Simulation summary

[r2SCAN+SOC] NbAu4(101) slab (#139), 11.4 Å thick film: work function = 4.8 eV
[DFT (PBEsol)] KCNS(010) slab (#57), 6.6 Å thick film: avg. NN distance r_NN = 1.685 Å, slab thickness between the outermost nuclei = 5.536 Å, shortest nearest-neighbor distance = 1.185 Å
[LDA (VWN)] LiI (lithium iodide) (#225), (110) facet, 8.4 Å thick film (remark: doubtful: it includes the strain energy of another functional's geometry): surface energy per unit area = 0.3 J/m2
[HSE12] PbTe3(100) slab (#129), 11.2 Å thick film: work function = 4.5 eV
[HSE06 hybrid DFT] WRh2Co (#38): density of states N(E) averaged over approximately E_F ± 0.4 eV = 0.369 states/eV per atom, spin polarisation of the electronic states near the Fermi level = 12.97 %, largest on-site spin moment = 2.034 μ_B
[r2SCAN+SOC] Sc2AsS (#166), La substituting for Sc, site fraction 1/14: ΔE_sub = 0.2 eV
[r2SCAN meta-GGA] Cu2HgO4 (#141), neutral Hg vacancy, relative to the pure elements, supercell of 28 atoms: ΔE_f = 3.4 eV
[r2SCAN meta-GGA] PbRu2ZrO6 (#146), Ag substituting for Pb, site fraction 1/4: ΔE_sub = 1.2 eV
[DFT (PBEsol)] Sc3PTe (#11) (remark: without LO-TO splitting): ω_max(Γ) = 365 1/cm
[HSE12s] Mo3SnS5Se3 (#156), neutral Sn antisite on the S site (site 1 of 5), 36-site supercell: calculated energy gap between occupied and unoccupied states = 0.000 eV
[SevenNet-l3i5+D3(BJ) (machine-learned potential)] NdAl3B4O12 (R32), neutral B-on-Al antisite, 40-atom cell, from the pure elements: ΔE_f = 4.1 eV
[DFT-LDA] CoPtNi2Si5(11-20) slab (#156), 7.5 Å thick film (remark: doubtful: it includes the strain energy of another functional's geometry): surface energy per unit area = 1.8 J/m2
[r2SCAN meta-GGA] L12-ordered Au3Cu, Pd substituting for Cu, doped with 12.5% palladium: density of states N(E) averaged over approximately E_F ± 0.4 eV = 0.277 states/eV per atom
[r2SCAN meta-GGA] Mg4ScZn5(110) slab (#123), 9.2 Å thick film: density of states N(E) averaged over approximately E_F ± 0.2 eV = 0.419 states/eV per atom
[optB88-vdW] cubic perovskite strontium metasilicate, Na substituting for Sr, site fraction 1/8 (remark: doubtful: it includes the strain energy of another functional's geometry): ΔE_sub = 4.1 eV
[r2SCAN meta-GGA] RuCo2Ni3Al6 (#107), neutral Al vacancy (site 3 of 3), 24-site supercell: mean outward relaxation of the nearest neighbours around the defect = -0.024 Å, maximum host-atom displacement = 0.087 Å
[HSE03] SrMg6Zn4 (#187): density of states N(E) averaged over approximately E_F ± 0.4 eV = 0.345 states/eV per atom
[HSE06 hybrid DFT] Pb2SO4F2(001) slab (#15), 4.1 Å thick film: electron affinity = 1.5 eV
[PET-OMAD-S+D3(BJ) (machine-learned potential)] AgAl5Se8 (#111): heat of formation = -0.7 eV per atom
[HSE06+D3] SnSe2 (R-3m): unit-cell parameter a = 3.812 Å, cell length c = 19.44 Å, mass density = 5.632 g/cm3, avg. NN distance r_NN = 2.698 Å, average interlayer distance d = 6.480 Å [measured: SnSe2 (trigonal, P-3m1): density 6.01 g/cm³]
[HSE06 hybrid DFT] BaMgAg(100) slab (#139), 9.4 Å thick film: work function = 2.6 eV
[HSE06 hybrid DFT] MoRu4Al3 (P4/mmm), neutral Al-on-Ru antisite, 32-atom cell (remark: doubtful: the average over energy may be far from the value at the Fermi level itself, and can even change the other way): density of states N(E) averaged over approximately E_F ± 0.4 eV = 0.216 states/eV per atom
[DFT (PBEsol)] YCo2Si2 (I4/mmm), (100) surface, 9.6 Å film: surface energy per unit area = 2.4 J/m2
[optPBE-vdW] MgZr2Au3, slab model of the (101) surface, approximately 12 Å in thickness, {301}-oriented in the parent tetragonal frame, copper in place of the outermost gold: density of states N(E) averaged over approximately E_F ± 0.2 eV = 0.795 states/eV per atom